| formula | symmetry | functional | volume [Å³ per atom] |
|---|---|---|---|
| La3ScO6 | P2_1/c | r²SCAN | 15.3 |
| PrIrAl4Si2 | P4/mmm | r²SCAN | 18.1 |